## LaScNb2O8 (I-4), -3% uniaxial strain along [001]
DFT (PBEsol) results
direction-averaged hole mass m_h (harmonic mean): 1.666 mₑ
elastic strain energy: 5.740 meV atom⁻¹
uniaxial stress (tension positive): -4.867 GPa

## K2BiNbO6 (Fm-3m)
DFT (PBE) results
remark: doubtful
direction-averaged hole mass m_h (harmonic mean): 1.491 mₑ

## 2H delafossite AlAgO2, +1.5% biaxial strain parallel to (0001)
DFT (r2SCAN) results
remark: doubtful
direction-averaged hole mass m_h (harmonic mean): 2.215 mₑ

## Pb2HfSnO6 (I4/m)
DFT (PBE) results
direction-averaged hole mass m_h (harmonic mean): 0.921 mₑ

## rhombohedral PCl3 (R-3, rhombohedral), external pressure of 1 GPa
r²SCAN+D3(BJ) results
direction-averaged hole mass m_h (harmonic mean): 1.571 mₑ

## orthorhombic Sn3CuO4 (Fmm2, orthorhombic)
PBE+D3(BJ) results
remark: doubtful
direction-averaged hole mass m_h (harmonic mean): 1.256 mₑ

## trigonal Ca2SrF6 (P-3m1, trigonal)
PBE+D3(BJ) results
direction-averaged hole mass m_h (harmonic mean): 2.422 mₑ

## rhombohedral SnTiBiLiO6 (R3, rhombohedral), +2.25% [11-20] uniaxial strain
revTPSS results
remark: doubtful
direction-averaged hole mass m_h (harmonic mean): 2.590 mₑ

## MgGa2S2Se2 (C2)
DFT (PBEsol) results
direction-averaged hole mass m_h (harmonic mean): 0.528 mₑ

## InAlSn2O6 (R3), +0.5% biaxial strain in the (0001) plane
DFT-LDA results
direction-averaged hole mass m_h (harmonic mean): 2.204 mₑ

## monoclinic HfMgO3 (Cm, monoclinic)
DFT (r2SCAN) results
remark: doubtful
direction-averaged hole mass m_h (harmonic mean): 1.355 mₑ

## CdSnO2 (P4mm)
LDA+U results
direction-averaged hole mass m_h (harmonic mean): 0.708 mₑ

## TiO2 (Pnma), +1.5% shear strain between [100] and [010]
PBEsol+U results
direction-averaged hole mass m_h (harmonic mean): 2.972 mₑ
experiment: unstrained TiO2 (anatase, I41/amd): hole mass = 0.8 m_e (298 K)

## hexagonal Pb6SSe4Te (P-6m2, hexagonal)
DFT-LDA results
direction-averaged hole mass m_h (harmonic mean): 0.357 mₑ

## cubic BAs (F-43m, cubic)
DFT (PBEsol) results
direction-averaged hole mass m_h (harmonic mean): 0.229 mₑ

## tetragonal AlScLa2O6 (P4/mmm, tetragonal), external pressure of 2 GPa
DFT (PBE) results
direction-averaged hole mass m_h (harmonic mean): 0.764 mₑ